Calculated properties

Hf5SnN6 in #12, -1.2% biaxial strain parallel to (010) by DFT (PBEsol) → lattice constant a 5.562 Å, lattice constant b 9.758 Å, unit cell dimension c 5.566 Å, theoretical density 12.76 g/cm³, mean NN distance 2.227 Å, shortest Hf nearest-neighbour distance 2.184 Å
Ti4NbC2N3 in R3m by DFT-LDA → volume 9.6 A^3/atom
Ga3AlN3P in Cm, -3% uniaxial strain along [001] by DFT (PBEsol) → volume 12.9 A^3/atom
Al3B3N5Sb in #8 by DFT (PBEsol) → theoretical density 3.796 g/cm³, mean NN distance 1.686 Å, lattice constant a 13.64 Å, lattice constant b 2.973 Å, unit cell dimension c 7.018 Å, conventional unit cell angle β 110.3 degrees
Zr2CN in #123, -2.4% biaxial strain parallel to (001) by SevenNet-l3i5 (machine-learned potential) → total energy per atom referenced to zero strain 25.36 meV atom⁻¹, mean biaxial stress (tension positive) -14.14 GPa
KBBF (KBe2BO3F2), -1.5% biaxial strain parallel to (0001) by PET-MAD-S 1.6 (machine-learned potential) → total energy per atom referenced to zero strain 4.667 meV atom⁻¹, mean biaxial stress (tension positive) -4.229 GPa
Pb2BiTaO6 in #148 by DFT (r2SCAN) → volume 15.1 A^3/atom
GaVC2 in #186 by PET-OMat-S (machine-learned potential) → VRH shear modulus G 49.76 GPa, modulus of elasticity (Hill average) 134.8 GPa, stiffness matrix element C11 244.8 GPa, stiffness matrix element C12 136.0 GPa, stiffness matrix element C13 92.94 GPa, stiffness matrix element C33 258.7 GPa